We ran GAM on ordered In0.75Ga0.25As0.5Sb0.5 (Pmm2) (+1.5% isotropic strain within the (001) plane) and found that its E_strained − E_unstrained is 2.665 meV atom⁻¹ and its mean in-plane stress (negative in compression) is 0.884 GPa.
We ran DFT-PBEsol on anatase TiO2 (I41/amd) (+1% biaxial strain in the (001) plane) and found that its E_strained − E_unstrained is 1.928 meV atom⁻¹ and its mean in-plane stress (negative in compression) is 2.901 GPa.
When InB6N4As3 (Imm2) (-1.6% isotropic strain within the (010) plane) is calculated with PET-OMAD-S (machine-learned potential), the E_strained − E_unstrained is 6.732 meV atom⁻¹ and the mean in-plane stress (negative in compression) is -6.744 GPa.
When ordered Cd0.2Hg0.8Se0.2Te0.8 (Imm2) (-3% isotropic strain within the (001) plane) is calculated with r²SCAN+rVV10, the E_strained − E_unstrained is 7.396 meV atom⁻¹ and the mean in-plane stress (negative in compression) is -1.210 GPa.
When IrRh6In (P4/mmm) (uniaxial strain ∥ [001]: +1.5%) is calculated with PET-OMAD-S (machine-learned potential), the E_strained − E_unstrained is 2.444 meV atom⁻¹ and the uniaxial stress σ (positive in tension) is 3.714 GPa.
We ran MACE-MPA-0 (machine-learned potential) on Cu6TaVTe8 (P-4m2) (+3% biaxial strain in the (110) plane) and found that its E_strained − E_unstrained is 8.800 meV atom⁻¹ and its mean in-plane stress (negative in compression) is 1.688 GPa.
We ran MACE-MPA-0 (machine-learned potential) on NiAs-type AlAs (uniaxial strain ∥ [0001]: -1%) and found that its E_strained − E_unstrained is 0.637 meV atom⁻¹ and its uniaxial stress σ (positive in tension) is -1.091 GPa.
When Sn5S2Se2Te (R3m) (+1.6% biaxial strain in the (10-10) plane) is calculated with DFT-r2SCAN, the E_strained − E_unstrained is 2.180 meV atom⁻¹ and the mean in-plane stress (negative in compression) is 0.788 GPa.
We ran PET-OMat-S+D3(BJ) (machine-learned potential) on monoclinic Cu2SiS3 (Cc) (+1.5% biaxial strain in the (001) plane) and found that its E_strained − E_unstrained is 3.866 meV atom⁻¹ and its mean in-plane stress (negative in compression) is 2.442 GPa.
We ran r²SCAN+rVV10 on ScGaAlN3 (P3m1) (+3.6% shear strain between [0001] and [11-20]) and found that its E_strained − E_unstrained is 5.164 meV atom⁻¹ and its shear stress component is 4.713 GPa.
When Co2HfSi2 (I4/mmm) (+1% uniaxial strain along [110]) is calculated with PET-OMat-S (machine-learned potential), the E_strained − E_unstrained is 1.176 meV atom⁻¹ and the uniaxial stress σ (positive in tension) is 2.768 GPa.
When delta-GaSe (P63mc) (uniaxial strain ∥ [1-100]: -1.2%) is calculated with rev-vdW-DF2, the E_strained − E_unstrained is 1.013 meV atom⁻¹ and the uniaxial stress σ (positive in tension) is -1.012 GPa.
When Sc4ZrN5 (I4/m) (-1% isotropic strain within the (100) plane) is calculated with PET-MAD-S 1.6 (machine-learned potential), the E_strained − E_unstrained is 3.673 meV atom⁻¹ and the mean in-plane stress (negative in compression) is -5.204 GPa.
We ran rigid-ion Morse (force field) on B1 ZnO (uniaxial [111] strain of -1.5%, laterally clamped) and found that its E_strained − E_unstrained is 2.298 meV atom⁻¹ and its uniaxial stress σ (positive in tension) is -5.466 GPa.
We ran MACE-MPA-0 (machine-learned potential) on Nb2Co2SiGe (P-4m2) (-2.4% uniaxial strain along [001]) and found that its E_strained − E_unstrained is 5.848 meV atom⁻¹ and its uniaxial stress σ (positive in tension) is -5.048 GPa.
We ran MEAM (force field) on FeMn3Ni3 (R3m) (-0.8% uniaxial strain along [0001]) and found that its E_strained − E_unstrained is 0.483 meV atom⁻¹ and its uniaxial stress σ (positive in tension) is -1.643 GPa.
When Mn2CoGe (P4/mmm) (+1.5% biaxial strain in the (001) plane) is calculated with MACE-MPA-0 (machine-learned potential), the E_strained − E_unstrained is 2.200 meV atom⁻¹ and the mean in-plane stress (negative in compression) is 1.844 GPa.
When ScGa2AlN4 (Pm) (+4.5% shear strain between [100] and [010]) is calculated with DFT-r2SCAN, the E_strained − E_unstrained is 6.134 meV atom⁻¹ and the shear stress component is 3.658 GPa.
When high quartz (SiO2) (uniaxial [0001] strain of +2.4%, laterally clamped) is calculated with DFT-r2SCAN, the E_strained − E_unstrained is 5.097 meV atom⁻¹ and the uniaxial stress σ (positive in tension) is 4.967 GPa.
We ran PET-OMat-S (machine-learned potential) on Pt3S3TeSe2 (Cm) (-1.6% biaxial strain in the (001) plane) (remark: doubtful: it relaxed to a cell whose proportions differ from the given one's by over 8%) and found that its E_strained − E_unstrained is 3.316 meV atom⁻¹ and its mean in-plane stress (negative in compression) is -1.482 GPa.
We ran SevenNet-0 (machine-learned potential) on TiMo3 (R-3m) (+3% isotropic strain within the (11-20) plane) and found that its E_strained − E_unstrained is 13.90 meV atom⁻¹ and its mean in-plane stress (negative in compression) is 4.761 GPa.
When Zr5BSn3 (P63/mcm) (uniaxial strain ∥ [1-100]: +1%) is calculated with PET-OMat-S (machine-learned potential), the E_strained − E_unstrained is 1.145 meV atom⁻¹ and the uniaxial stress σ (positive in tension) is 1.798 GPa.
When TiSi4C5 (R3m) (uniaxial strain ∥ [1-100]: +2%) is calculated with PET-OMat-S (machine-learned potential), the E_strained − E_unstrained is 4.942 meV atom⁻¹ and the uniaxial stress σ (positive in tension) is 7.186 GPa.
We ran DFT-r2SCAN on Sr2Zn2As3 (C2/m) (biaxially strained by -3.6% in the (001) plane, cell otherwise fixed) and found that its E_strained − E_unstrained is 29.85 meV atom⁻¹ and its mean in-plane stress (negative in compression) is -5.833 GPa.